Simulation summary

With PBEsol, we obtain for YTlGeI6 (#149) a c13 of 10.81 GPa, a c33 of 14.66 GPa, a c44 of 6.96 GPa, an isotropic Poisson ratio (VRH) of 0.332, a vL (polycrystal) of 2.117 km/s and a S-wave velocity of the polycrystalline material of 1.062 km/s.

Calculations on MoZnSb (molybdenum zinc antimonide) (#107) with PBEsol yield a c13 of 98.99 GPa, a c33 of 249.1 GPa, a c44 of 119.9 GPa, a direction-averaged ωp of 3.308 eV, an in-plane Drude plasma frequency of 3.529 eV and an intraband plasma frequency ωp (E ∥ c) of 2.814 eV.

With PBEsol, we obtain for Mg5HgSe4Te2 (#156) a c13 of 31.80 GPa, a c33 of 64.45 GPa, a c44 of 11.57 GPa, an isotropic Poisson ratio (VRH) of 0.364, a vL (polycrystal) of 3.757 km/s and a S-wave velocity of the polycrystalline material of 1.739 km/s.

Calculations on Sr2MgS3 (P-3m1) with PBEsol yield a c13 of 39.36 GPa, a c33 of 103.3 GPa, a c44 of 41.47 GPa, an isotropic Poisson ratio (VRH) of 0.262, a vL (polycrystal) of 5.449 km/s and a S-wave velocity of the polycrystalline material of 3.094 km/s.

With HSE06, we obtain for intermetallic WPt2Cu (#123) a c13 of 182.2 GPa, a c33 of 301.3 GPa, a c44 of 138.4 GPa, an isotropic Poisson ratio (VRH) of 0.288, a vL (polycrystal) of 4.613 km/s and a S-wave velocity of the polycrystalline material of 2.516 km/s.

With PBEsol, we obtain for Mg2CdZn2Te5 (magnesium cadmium zinc telluride) (#119) a c13 of 35.38 GPa, a c33 of 57.06 GPa, a c44 of 20.32 GPa, an isotropic Poisson ratio (VRH) of 0.334, a vL (polycrystal) of 3.576 km/s and a S-wave velocity of the polycrystalline material of 1.785 km/s.

Calculations on Mg2Cd3ZnS6 (P-4m2) with PBEsol yield a c13 of 54.90 GPa, a c33 of 77.32 GPa, a c44 of 28.00 GPa, an isotropic Poisson ratio (VRH) of 0.358, a vL (polycrystal) of 4.780 km/s and a S-wave velocity of the polycrystalline material of 2.248 km/s.

Calculations on Sc2N (scandium nitride) (#164) with PBEsol yield a c13 of 31.71 GPa, a c33 of 192.9 GPa, a c44 of 3.97 GPa, a direction-averaged ωp of 3.346 eV, an in-plane Drude plasma frequency of 3.601 eV and an intraband plasma frequency ωp (E ∥ c) of 2.768 eV.

Calculations on Zr2O (zirconium oxide) (#164) with PBEsol yield a c13 of 114.8 GPa, a c33 of 303.1 GPa, a c44 of 86.29 GPa, an isotropic Poisson ratio (VRH) of 0.283, a vL (polycrystal) of 6.467 km/s and a S-wave velocity of the polycrystalline material of 3.559 km/s.

Calculations on Mg3CdSTe3 (#160) with PBEsol yield a c13 of 28.10 GPa, a c33 of 61.32 GPa, a c44 of 11.61 GPa, an isotropic Poisson ratio (VRH) of 0.355, a vL (polycrystal) of 3.793 km/s and a S-wave velocity of the polycrystalline material of 1.798 km/s.

Calculations on Mg2SnGeN4 (I-4) with PBEsol yield a c13 of 121.8 GPa, a c33 of 176.6 GPa, a c44 of 111.8 GPa, an isotropic Poisson ratio (VRH) of 0.290, a vL (polycrystal) of 6.971 km/s and a S-wave velocity of the polycrystalline material of 3.791 km/s.

Calculations on TiSi5C6 (R3) with GFN1-xTB (tight binding) yield a c13 of 97.62 GPa, a c33 of 375.9 GPa, a c44 of 84.02 GPa, an isotropic Poisson ratio (VRH) of 0.273, a vL (polycrystal) of 10.03 km/s and a S-wave velocity of the polycrystalline material of 5.606 km/s.